Computed values

Within DFT-LDA, Heusler NbCo2Al is found to have a calculated band gap of 0.00 eV.

Within r2SCAN meta-GGA, rhombohedral BaNiF6 (space group R-3m, No. 166) (+1% [1-100] uniaxial strain) is found to have a calculated band gap of 2.19 eV.

Within BEEF-vdW, TiLi2 (space group P6/mmm) is found to have a bulk modulus of 37 GPa.

Within DFT (PBEsol), rhombohedral CoNi2Pd (space group R-3m, No. 166) is found to have a longitudinal speed of sound in a polycrystal of 5.894 km/s, a transverse speed of sound in a polycrystal of 3.113 km/s and an elastic Debye temperature of 457.2 K.

Within r2SCAN meta-GGA, tetragonal CuO (space group P42/mmc, No. 131) (-2.4% [100] uniaxial strain) is found to have a density of states within about 0.2 eV of the Fermi level of 0.560 states/eV per atom, a mean Fermi velocity of 2.920 10⁵ m/s, an energy relative to the unstrained cell of 3.425 meV/atom and a uniaxial stress, positive in tension of -4.237 GPa.

hexagonal CaPdGe (space group P63/mmc, No. 194) was studied in rev-vdW-DF2, where its density of states within about 0.2 eV of the Fermi level equals 0.512 states/eV per atom.

monoclinic AgAu2TeSe3I (space group Cm, No. 8) (uniaxially strained by +3% along [001], zero transverse strain) was studied in r2SCAN meta-GGA, where its mean distance to the nearest neighbour equals 2.563 Å, its shortest distance from Au to its first shell of neighbours equals 2.466 Å and its longest distance from Au to its first shell of neighbours equals 3.415 Å.

Within MACE-MPA-0 (machine-learned potential), Ba2LaHfO6 (space group C2/m) is found to have a formation energy of -3.14 eV per atom.

orthorhombic Sn2GeSi (space group Fmm2, No. 42) (ε_biax = -1% in the (100) plane) was studied in r2SCAN+D3(BJ), where its density of states within about 0.2 eV of the Fermi level equals 0.073 states/eV per atom.

hexagonal Ti2AgCuAl2 (space group P-6m2, No. 187) was studied in HSE06 hybrid DFT, where its volume equals 15.6 Å³ per atom.

tetragonal Y3LiAl2 (space group P4/mmm, No. 123) was studied in HSE06 hybrid DFT, where its volume equals 24.2 Å³ per atom.

Within B3LYP, orthorhombic In3AlPAs3 (space group Pmm2, No. 25) (pressurized to 4 GPa) (remark: without LO-TO splitting) is found to have a highest zone-center phonon of 392 cm⁻¹.

Within DFT (PBEsol), rhombohedral Ge3Sn6C (space group R3m, No. 160) (pressurized to 3 GPa) is found to have a volume of 25.9 Å³ per atom.

Within DFT (PBEsol), ScGe (space group Cmcm) (-0.8% biaxial strain in the (001) plane) (remark: without LO-TO splitting) is found to have a highest zone-center phonon of 273 cm⁻¹.

Within r2SCAN meta-GGA, hexagonal MgGe5 (space group P-62m, No. 189) is found to have a calculated band gap of 0.00 eV.

Within HSE06 hybrid DFT, orthorhombic GaTaO4 (space group Cmmm, No. 65) is found to have a calculated smallest direct gap of 3.564 eV.